Computed values

[HSE06] Zr2FePtAs2 (space group I-42d): mass density = 9.122 g/cm³, mean nearest-neighbor separation = 2.542 angstrom, lattice parameter a = 6.000 angstrom, unit-cell edge length c = 11.80 angstrom, mean As–neighbor distance (10 nearest neighbors) = 2.825 angstrom
[r2SCAN] monoclinic AgGe2AsP2 (space group Cc): mass density = 4.958 g/cm³, mean nearest-neighbor separation = 2.379 angstrom, lattice parameter a = 6.833 angstrom, b-axis length = 11.92 angstrom, unit-cell edge length c = 6.742 angstrom, β (conventional cell) = 108.0 °
[r2SCAN+D3(BJ)] Mo3WSeS7 (space group Cm): mass density = 5.879 g/cm³, mean nearest-neighbor separation = 2.409 angstrom, lattice parameter a = 25.54 angstrom, b-axis length = 3.185 angstrom, unit-cell edge length c = 5.514 angstrom, β (conventional cell) = 102.5 °
[r2SCAN] orthorhombic CuTaNbSb3 (space group I2_12_12_1): mass density = 9.835 g/cm³, mean nearest-neighbor separation = 2.791 angstrom, lattice parameter a = 5.322 angstrom, b-axis length = 5.322 angstrom, unit-cell edge length c = 16.76 angstrom, mean Nb–neighbor distance (9 nearest neighbors) = 2.880 angstrom
[HSE06] Mg2AlIn3Te8 (space group C2): mass density = 4.860 g/cm³, mean nearest-neighbor separation = 2.719 angstrom, lattice parameter a = 8.862 angstrom, b-axis length = 12.57 angstrom, unit-cell edge length c = 8.836 angstrom, β (conventional cell) = 90.25 °
[r2SCAN] orthorhombic TiV2SnO (space group Cmcm): mass density = 6.657 g/cm³, mean nearest-neighbor separation = 2.183 angstrom, lattice parameter a = 3.365 angstrom, b-axis length = 10.56 angstrom, unit-cell edge length c = 7.989 angstrom, mean Ti–neighbor distance (2 nearest neighbors) = 2.025 angstrom
[HSE06] tetragonal Ga5NP4 (space group I-4): mass density = 4.451 g/cm³, mean nearest-neighbor separation = 2.167 angstrom, lattice parameter a = 8.305 angstrom, unit-cell edge length c = 5.264 angstrom, mean nearest-neighbour distance of Ga = 2.065 angstrom
[r2SCAN] In4SiGeO2 (space group C2): mass density = 5.709 g/cm³, mean nearest-neighbor separation = 2.342 angstrom, mean Ge–neighbor distance (4 nearest neighbors) = 2.593 angstrom, mean Si–neighbor distance (4 nearest neighbors) = 2.569 angstrom
[r2SCAN] Cu2ZrTeS2 (space group C2/m): mass density = 5.372 g/cm³, mean nearest-neighbor separation = 2.326 angstrom, lattice parameter a = 19.44 angstrom, b-axis length = 3.856 angstrom, unit-cell edge length c = 6.879 angstrom, β (conventional cell) = 100.5 °
[HSE06] monoclinic Mg2Ge2SbAs3 (space group C2): mass density = 4.290 g/cm³, mean nearest-neighbor separation = 2.504 angstrom, lattice parameter a = 12.79 angstrom, b-axis length = 6.036 angstrom, unit-cell edge length c = 6.107 angstrom, β (conventional cell) = 117.5 °
[r2SCAN] Y3Cu4Si3Ge (space group Imm2): mass density = 6.053 g/cm³, mean nearest-neighbor separation = 2.595 angstrom, lattice parameter a = 4.133 angstrom, b-axis length = 13.74 angstrom, unit-cell edge length c = 6.550 angstrom, mean Si–neighbor distance (3 nearest neighbors) = 2.476 angstrom
[PBEsol] orthorhombic Fe6Co3Ni3Pt2 (space group Amm2): mass density = 11.01 g/cm³, mean nearest-neighbor separation = 2.430 angstrom, lattice parameter a = 3.978 angstrom, b-axis length = 3.978 angstrom, unit-cell edge length c = 20.56 angstrom, mean Co–neighbor distance (8 nearest neighbors) = 2.453 angstrom
[r2SCAN] orthorhombic La4PtSeTeS (space group Imma): mass density = 6.971 g/cm³, mean nearest-neighbor separation = 3.020 angstrom, lattice parameter a = 8.588 angstrom, b-axis length = 12.49 angstrom, unit-cell edge length c = 8.791 angstrom, mean S–neighbor distance (6 nearest neighbors) = 3.121 angstrom
[HSE06] orthorhombic Ba5SrTiO8 (space group Immm): mass density = 5.410 g/cm³, mean nearest-neighbor separation = 2.346 angstrom, lattice parameter a = 7.378 angstrom, b-axis length = 7.539 angstrom, unit-cell edge length c = 10.49 angstrom, mean Sr–neighbor distance (6 nearest neighbors) = 2.619 angstrom
[r2SCAN] monoclinic Mn6InGa3Al2 (space group Cm): mass density = 6.695 g/cm³, mean nearest-neighbor separation = 2.681 angstrom, lattice parameter a = 7.871 angstrom, b-axis length = 7.607 angstrom, unit-cell edge length c = 6.180 angstrom, β (conventional cell) = 108.5 °
[r2SCAN] monoclinic Ir7NiSn4 (space group C2/m): mass density = 16.45 g/cm³, mean nearest-neighbor separation = 2.698 angstrom, lattice parameter a = 12.38 angstrom, b-axis length = 4.060 angstrom, unit-cell edge length c = 8.634 angstrom, β (conventional cell) = 119.1 °